Computed values

## AgI4In (I-4)
r2SCAN meta-GGA results
mean atomic volume: 43.2 Å³ per atom

## Cu2MgTa (Pmmm)
r2SCAN meta-GGA results
remark: without LO-TO splitting
highest Γ-point phonon frequency: 263 cm-1

## Br6CdSi (R-3)
SG4 results
single-crystal elastic constant C33: 60.13 GPa
single-crystal elastic constant C44: 14.88 GPa
Poisson's ratio from the Hill-averaged bulk and shear moduli: 0.267
polycrystalline longitudinal sound velocity: 2.951 km/s
S-wave velocity of the polycrystalline material: 1.664 km/s
Debye temperature ΘD from the average sound velocity: 184.7 K

## C2SiZr (P63mc)
GLLB-SC results
hole eff. mass (directional harmonic avg.): 0.412 m_0

## C6H4ClNO2 (P1)
DFT-LDA results
calculated lowest direct bandgap: 3.176 eV

## AlMoW (I4mm)
DFT (PBEsol) results
(ρλ)_avg over directions: 9.465 10⁻¹⁶ Ω m²
basal-plane ρλ: 11.57 10⁻¹⁶ Ω m²
bulk resistivity × MFP, c direction: 6.939 10⁻¹⁶ Ω m²
Poisson's ratio from the Hill-averaged bulk and shear moduli: 0.302
polycrystalline longitudinal sound velocity: 5.578 km/s
S-wave velocity of the polycrystalline material: 2.970 km/s

## Rh3Mg2In (P4/mmm)
DFT (PBEsol) results
mean atomic volume: 15.2 Å³ per atom

## AlB (R-3m)
r2SCAN meta-GGA results
resistivity ρ at 300 K: 4.1 micro-ohm cm